silicon carbide (F-43m), C PKA, PKA coordinated by 4 Si, 184-atom supercell, 0 K, recoil about 3° off [100] and 52° from the direction to a bonded neighbor, impact parameter 0.2 Å with the C atom 4.3 Å ahead, single trajectory, PKA energy 18.8 eV by DFT (r2SCAN) (remark: not checked against measurements) -> energy stored in the relaxed damage 11.54 eV
gallium arsenide (F-43m), As PKA, coordination 4 Ga, 144-atom box, 0 K, recoil angle ≈3° to [110] and 33° to a PKA-to-neighbor bond vector, impact parameter b = 0.2 Å for As 4.0 Å ahead by r²SCAN molecular dynamics (remark: not checked against measurements) -> energy stored in the relaxed damage (after a recoil of 27.1 eV) 8.78 eV, energy stored in the relaxed damage (after a recoil of 29.7 eV) 7.79 eV
Si2N2O, recoiling O atom, sinoite structure, axes c < b < a, bonded to 2 Si, 200-atom cell at 0 K, kicked about 3° off [0-10], 100° from pointing at a bonded neighbour, one trajectory after a recoil of 13.1 eV by DFT (r2SCAN) (remark: not checked against measurements) -> energy stored in the relaxed damage 7.42 eV
silicon nitride, N PKA, β-Si3N4 structure, on a threefold axis, bonded to 3 Si, 182-atom cell at 0 K, kicked along [-0.81 1 -0.19 -0.42], 18° from pointing at a bonded neighbour, on a line that passes 0.6 Å from the Si atom 1.6 Å ahead by r²SCAN molecular dynamics (remark: not checked against measurements) -> energy stored in the relaxed damage (after a recoil of 32.6 eV) 9.64 eV, energy stored in the relaxed damage (after a recoil of 35.7 eV) 9.64 eV